Computed values

PtCuAl4 (space group C2/m), (100) surface, 13.4 Å film
functional: r²SCAN+D3(BJ)-ATM
work function: 4.31 eV

Al4Ag3 (0001) surface (space group R-3m), 15.2 Å thick film
functional: v2-sregTM
work function: 4.70 eV

IrV3 (110) surface (space group Fm-3m), 10.5 Å thick film
functional: GGA-PBEsol
work function: 4.86 eV

CoZrGe (100) surface (space group P4/nmm), 13.3 Å thick film
functional: vdW-DF2
work function: 4.13 eV

Ru3Ta (0001) surface (space group P63/mmc), 4.3 Å thick film
functional: GGA-PBEsol
work function: 4.75 eV

Sc3Se, (001)-cut slab, ca. 8 Å thick, outermost scandium exchanged for aluminum
functional: GGA-PBEsol
work function: 4.04 eV

Ga3CoZr2, (10-10)-cut slab, ca. 9 Å thick, in the ordered crystal's own setting, outermost Ga sites occupied by Sn
functional: LDA
work function: 4.07 eV

BiSn2AgNi3 (010) surface (space group Cm), 4.2 Å thick film
functional: r²SCAN
work function: 4.45 eV

NiPdTaTe3, 2D sheet
functional: vdW-DF-cx
work function: 4.68 eV

Ni4Fe3 (001) surface (space group Immm), 8.7 Å thick film
functional: r²SCAN
work function: 4.38 eV

InZnMg3 (001) surface (space group C2/m), 9.3 Å thick film
functional: r²SCAN
work function: 4.24 eV

Hf2Ni2Ga, (101) film, about 12 Å thick (on the ordered crystal's own axes)
functional: GGA-PBEsol
work function: 3.67 eV

SnZrHf (10-10) surface (space group P-62m), 20.0 Å thick film
functional: HSE
work function: 3.83 eV

Cu2Pd3Mg (10-10) surface (space group P-3m1), 3.7 Å thick film
functional: HSE
remark: doubtful: the k-mesh, or the interpolation on it, may be too coarse
work function: 4.55 eV

AuRu2Y3 (110) surface (space group P4/mmm), 7.2 Å thick film
functional: HSE
work function: 3.64 eV

Sr2As (100) surface (space group I4/mmm), 7.1 Å thick film
functional: BEEF-vdW
work function: 2.80 eV

MnCo3 (space group I4/mmm), (100) surface, 5.2 Å film
functional: GGA-PBEsol
work function: 4.78 eV

Pd2PtTe6, (11-20)-cut slab, thickness ≈ 10 Å, indexed as {10-10} in the underlying hexagonal cell, Se substituted for the outermost Te
functional: r²SCAN
work function: 5.34 eV

α-silver aluminate (10-10) surface, 5.0 Å thick film
functional: AM05
work function: 4.88 eV

AlGa2Ni2 (11-20) surface (space group P-3m1), 6.0 Å thick film
functional: LDA
work function: 4.95 eV

Ni2CoV3 (110) surface (space group P4/mmm), 5.3 Å thick film
functional: HSE
work function: 4.30 eV

RhLaSr2 (11-20) surface (space group R3m), 10.4 Å thick film
functional: r²SCAN
work function: 2.49 eV

In5AsSb4 (11-20) surface (space group R-3m), 8.4 Å thick film
functional: HSE
work function: 4.68 eV

NiPt5 (10-10) surface (space group P-62m), 4.1 Å thick film
functional: GGA-PBEsol
work function: 5.35 eV

PdFe4Hf5 (101) surface (space group P4/mmm), 9.1 Å thick film
functional: r²SCAN
work function: 3.93 eV

Au3Sb2 (0001) surface (space group P-3m1), 8.2 Å thick film
functional: HSE
remark: doubtful
work function: 4.11 eV

Zn5SrBa4 (110) surface (space group P4/mmm), 11.2 Å thick film
functional: GGA-PBEsol
work function: 2.59 eV

In5As2Sb3 (110) surface (space group C2/m), 7.8 Å thick film
functional: GGA-PBEsol
work function: 4.32 eV

SnPd3Ag2 (010) surface (space group C2/m), 8.3 Å thick film
functional: r²SCAN
work function: 4.56 eV

AlY (001) surface (space group Cmcm), 8.8 Å thick film
functional: GGA-PBEsol
work function: 3.51 eV

TaVC2 (100) surface (space group C2/m), 6.5 Å thick film
functional: r²SCAN+SOC
work function: 3.73 eV

Y3GeTe2 (space group Immm), (100) surface, 8.4 Å film
functional: r²SCAN+SOC
work function: 3.34 eV